Computed values

Q: What does r2SCAN+rVV10 give for SnTe (space group R3m) (temperature: 300 K) (remark: These force constants put the top of the spectrum at 143 cm⁻¹, where frozen waves give 133, so the fit is doubtful)?
A: The 50% quantile of the κ$_L$-weighted phonon frequency distribution is 55 1/cm and the 90% quantile of the κ$_L$-weighted phonon frequency distribution is 98 1/cm.